| Formula | Space group | Case | Method | Result |
|---|---|---|---|---|
| stannite Cu2CdSiTe4 | I-42m | (001) surface plane | r2SCAN | ionization energy 4.8 eV |
| Li4B3C5 | Pmm2 | - | r2SCAN | shear modulus 139 GPa; Young's modulus 328 GPa |
| Ce2CdN2Se2 | P4_2/nmc | (001) surface plane | r2SCAN | surface energy 0.8 J/m² |
| Sc3P2S | P6_3/mmc | - | r2SCAN | density 3.40 g/cm³; energy above competing phases 21 meV/atom; cohesive energy 5.51 eV/atom; states at Fermi level 0.25 per eV per atom |
| Ti3TeO8 | P2/c | - | HSE06 | static dielectric constant 76 |
| Li4Mn2As3 | Imm2 | - | r2SCAN | largest atomic moment 4.13 μB; magnetisation 0.64 T; size of the spin polarisation at Fermi level 100 %; lead of parallel spins over the best other order 29 meV per magnetic atom |
| CsAlSi7P2 | P2_1/m | - | HSE06 | magnetic moment 0.0 μB per atom |
| AcIn3 | P6_3/mmc | spin-orbit: if heavy | the Boltzmann equation for a metal (on r2SCAN's electron-phonon coupling, with PBEsol's spin-orbit correction) | phonon-limited resistivity at 300 K in r2SCAN, with any correction for spin-orbit coupling 29.47 μΩ cm; phonon-limited resistivity at 300 K along the best direction in r2SCAN, with any correction for spin-orbit coupling 15.74 μΩ cm; ratio of the highest to the lowest resistivity by direction in r2SCAN, with any correction for spin-orbit coupling 3.32; mean free path of electrons at 300 K in r2SCAN, with any correction for spin-orbit coupling 10.2 nm; Drude lifetime of the electrons at 300 K 12.8 fs; resistivity at 300 K of a square wire 8 nm wide in r2SCAN, with any correction for spin-orbit coupling 22.0 μΩ cm |
| HfAlCN | P3m1 | - | r2SCAN | bulk modulus 218 GPa |
| MgCu2-type HfMo2 | - | (100) surface plane | r2SCAN | surface energy 2.9 J/m² |
| TiNb2 | P2_1/m | (101) surface plane | r2SCAN+rVV10 | surface energy 2.6 J/m² |
| SrTi2SnO6 | Amm2 | - | HSE06 | calculated band gap 2.8 eV |